{"compound": "MnSnS4", "space_group": "P2/m, #10", "system": "two-dimensional crystal, 3 layers", "method": "HSE06 hybrid DFT", "magnetic moment per atom [μ_B/atom]": 0.5}